[PET-OMat-S (machine-learned potential)] Cd₂Be₂S₃Te [#160]: volume = 22 Å3/atom
[r²SCAN] Al₂Ga₅P₃Sb₄ [#160]: lattice parameter a = 4.142 Å, lattice parameter c = 71.07 Å, theoretical density = 4.636 g cm⁻³, average nearest-neighbour interatomic distance = 2.480 Å, shortest Al–neighbor distance in the first coordination shell = 2.367 Å, maximum distance from Al to its first-shell neighbors = 2.597 Å
[HISS] TiZr₅Si₄ [#83]: calculated bandgap energy = 0.0 eV
[LDA] IrRu₅Ti₂ [#38]: near-Fermi-level density of states (DOS, window half-width ≈ 0.2 eV) = 1.085 states/eV per atom
[PET-MAD-S 1.6 (machine-learned potential)] InCuAg [#107], -3% biaxial strain in the (100) plane: strain energy = 3.228 meV per atom, mean in-plane normal stress in the tension-positive convention = -0.872 GPa
[HSE06] Pd₃Na₂O₄ [#71]: volume = 12 Å3/atom
[r²SCAN] AuLa₂LiO₂Se₂ [#115] (remark: without LO-TO splitting): highest-frequency Γ mode without LO–TO splitting = 440 1/cm
[HSE06] InCu₂BS₄ [#82]: volume = 18 Å3/atom